According to HSE06 on r²SCAN geometries, an O atom (bonded to 1 In and 3 Zn; 3.48 Å from the defect) at an O vacancy holding one H (charge -1; as H on metal; the missing O was bonded to 1 Ga and 2 Zn; nearest metals Zn at 1.9 Å, Ga at 2.0 Å, Zn at 2.1 Å, Ga at 2.6 Å and Zn at 2.9 Å) in amorphous-phase InGaZnO4 (remark: such values missed their lab check; a learned potential made the glass; metals trap two of the electrons, and in HSE06 such forms are almost never as stable as charge +1; includes a lasting rearrangement of the glass; the sign means little, as η is near 1) has a C_Q (e²qQ/h) of ¹⁷O of 3.43 MHz.